First-principles data

Compound, Symmetry, System, Method, Remark, Highest phonon wavenumber at q = 0 (without LO–TO splitting) [1/cm]
Ca2In4LaSi4Y, "C2/m, monoclinic", -, DFT (PBEsol), without LO-TO splitting, 316
As4In2PbZn, "I-42m, tetragonal", -, DFT (r2SCAN), without LO-TO splitting, 227
AsBiMg6Pd8, "P2/m, monoclinic", -, PET-OMAD-S (machine-learned potential), without LO-TO splitting, 289
LaLi5, "F-43m, cubic", -, PET-OMAD-S (machine-learned potential), without LO-TO splitting, 390
CuNaSe, "P6_3/mmc, hexagonal", -, DFT (PBEsol), without LO-TO splitting, 215
LaScPtCoZn4, Amm2, -, PET-OMat-S (machine-learned potential), without LO-TO splitting, 221
AsKLiRb, "P2_1/m, monoclinic", -, PET-OMat-S (machine-learned potential), without LO-TO splitting, 460
CuSr5, "P4/mmm, tetragonal", -, SevenNet-0 (machine-learned potential), without LO-TO splitting, 105
ordered Sn0.2Ge0.7Si0.1, "Cm, monoclinic", -, PET-OMAD-S (machine-learned potential), without LO-TO splitting, 362
BInNSb, "P3m1, trigonal", -, SevenNet-0 (machine-learned potential), doubtful: it relaxed to a cell whose proportions differ from the given one's by over 8%; without LO-TO splitting, 1428
Cr2CdC, R3m, -, DFT (PBEsol), without LO-TO splitting, 714
Hf3Ru4Zn, "R-3m, rhombohedral", -, PET-OMat-S (machine-learned potential), without LO-TO splitting, 194
Cl2IRb, "P6_3/mmc, hexagonal", -, DFT (PBEsol), without LO-TO splitting, 284
AlN2Ta2W, "P2_1/m, monoclinic", -, SevenNet-0 (machine-learned potential), without LO-TO splitting, 532
Ag3Rh3Ni6Al4, Cm, -, DFT (PBEsol), without LO-TO splitting, 351
CGe6Sn3, "R3m, rhombohedral", -, PET-OMAD-S (machine-learned potential), without LO-TO splitting, 524
BaSr2Bi2O6, I4/mmm, -, DFT (PBEsol), without LO-TO splitting, 622
IrMo3V4, "P4/mmm, tetragonal", -, SevenNet-0 (machine-learned potential), without LO-TO splitting, 245
B2 AlPt, -, -, AM05+SOC, without LO-TO splitting, 234
Zn2HfSiO6, R3, -, SevenNet-0 (machine-learned potential), without LO-TO splitting, 772
Sn2H6Cl5SeTa, Cmc21, -, PET-MAD-S 1.6+D3(BJ) (machine-learned potential), without LO-TO splitting, 2027
Al3Fe2RhZr3, "P-62m, hexagonal", -, DFT (PBEsol), without LO-TO splitting, 361
Ga2Sr, "P6/mmm, hexagonal", "under uniaxial strain of +4.5% in the [1-100] direction, other dimensions fixed", DFT (PBEsol), without LO-TO splitting, 211
BiCd2Cs2P, "P4mm, tetragonal", -, DFT (PBEsol), without LO-TO splitting, 208